{"compound": "an O vacancy near the interface of HfSiO4 on Si(001)", "system": "2.7 Å into the amorphous HfSiO4 from interface 1, the upper (001) face of Si against HfSiO4, total charge 0, reaction: the O vacancy + H2 → 2 H on its cations", "method": "r²SCAN", "remark": "one path at one site in one model; the end differs between HSE06 and r2SCAN; only H's modes are counted; not checked against measurements", "ZPE correction to the forward barrier (H) [eV]": -0.047, "zero-point vibrational energy (ZPVE) correction to the forward barrier height, deuterium case [eV]": -0.033, "ZPE(transition state) − ZPE(final state) for hydrogen [eV]": -0.111, "zero-point contribution to the barrier of the back reaction with deuterium [eV]": -0.079, "ZPE correction to the reaction energy (H) [eV]": 0.064, "reaction-energy shift from zero-point motion for ²H [eV]": 0.046}
{"compound": "reaction PH* → H* + P* on Al/Cu-terminated θ-CuAl2(101)", "method": "harmonic transition-state theory on RPBE//rev-vdW-DF2", "log10 k_fwd (s⁻¹) at 200 °C": 7.8, "log10 k_fwd (s⁻¹) at 300 °C": 8.7, "log10 k_fwd (s⁻¹) at 400 °C": 9.3, "log10 of the reverse rate coefficient in s⁻¹ per surface site at 300 °C, for unit coverages of the reacting species": 6.5}